DFT results

freestanding (100)-oriented nonpolar Pbcn HfO2 thin film with a thickness of 6 cation layers, indexed on a 4.9 × 5.7 × 5.2 Å cell, with 1 × (O replaced by 2 F) on each face per 30 Å² cell by one-shot HSE06 on r2SCAN+rVV10 orbitals and geometries (remark: not checked against measurements; the k-mesh can miss a band edge) => depth of the bulk conduction band minimum below the mean vacuum level of the two faces 3.00 eV
freestanding (100)-oriented antipolar Pbca ZrO2 thin film with a thickness of 2 cation layers, indexed on a 10.1 × 5.3 × 5.1 Å cell, bare by HSE06 on r2SCAN+rVV10 geometries (remark: not checked against measurements; the k-mesh can miss a band edge) => depth of the bulk conduction band minimum below the mean vacuum level of the two faces 2.58 eV
slab model of the orthorhombic Pca21 Hf0.5Zr0.5O2 (101) surface (free-standing, 8 cation layers), polar axis c, Hf and Zr in alternate planes, with 1 × (O replaced by N on the positive face and O replaced by F on the negative face) per 37 Å² cell by r2SCAN+rVV10 (remark: not checked against measurements; the k-mesh can miss a band edge) => electron affinity E_vac − E_C (bulk E_C, surface with positive bound polarization charge) 2.31 eV, electron affinity of the P− face measured from the bulk E_C 2.93 eV